Simulation summary

the gas-phase dissociative electron attachment e⁻ + SnH2(NCMe) → SnH(NCMe)⁻ (as loosely held pieces) + H (NCMe: acetonitrile) was studied in r²SCAN-D4//ωB97X-D3(BJ) (remark: not checked against measurements), where its thermochemical onset at 0 K equals 1.44 eV.
dissociative electron attachment to gas-phase RuH3 yielding RuH2⁻ + H was studied in B2GP-PLYP-D3(BJ)//ωB97X-D3(BJ) (remark: not checked against measurements), where its thermochemical onset at 0 K equals 1.47 eV.